DFT results

Crystal & System & Method & Remark & Result \\
\hline
(001)-oriented polar orthorhombic Hf$_{0.5}$Zr$_{0.5}$O$_{2}$ (space group Pca2_1) between short-circuited (110)-oriented molybdenum electrodes & thickness 8 cation planes, ordered alloy, bcc Mo electrodes strained onto the film, abrupt single-domain, P with respect to cubic fluorite, polarized bottom→top, an extra O atom sitting between cation planes 6 and 7 counted from the bottom, one per 79 Å², no net cell charge, planes counted from the interface the polarization points away from & r2SCAN+rVV10 & not checked against measurements & Bader charge averaged over the cations in cation plane 1 2.46 e; Bader charge averaged over the cations in cation plane 2 2.67 e; Bader charge averaged over the cations in cation plane 3 2.67 e; Bader charge averaged over the cations in cation plane 4 2.67 e; Bader charge averaged over the cations in cation plane 5 2.67 e; Bader charge averaged over the cations in cation plane 6 2.67 e \\
short-circuited capacitor of monoclinic P21/c ZrO$_{2}$ (001) between O-terminated RuO$_{2}$(100) electrodes & 8 cation planes thick, clamped to the polar phase's lattice, twofold axis a along the polar phase's long axis, rutile RuO2 strained to fit the film, abrupt single-domain model, planes counted from an interface, mean of both sides & r2SCAN+rVV10 & not checked against measurements; an electrode reconstructed & Bader charge averaged over the cations in cation plane 1 2.64 e; Bader charge averaged over the cations in cation plane 2 2.67 e; Bader charge averaged over the cations in cation plane 3 2.67 e; Bader charge averaged over the cations in cation plane 4 2.67 e \\